When vanadium on the gallium site in zinc-blende GaAs [F-43m, cubic] (charge 0, spin 1, about Td symmetry, nucleus: As with 4 Ga at 2.45 to 2.46 Å, 6.18 Å from the atom with the most spin, mean of 12 alike) is calculated with r²SCAN on HSE06 geometries (remark: the isotropic part lacks core polarization; in a test radical the isotropic part was over 25% off the all-electron value), the isotropic part of the ⁷⁵As hyperfine interaction is -0.72 MHz and the axial hyperfine interaction parameter b for ⁷⁵As (where A∥ = a + 2b) is -0.64 MHz.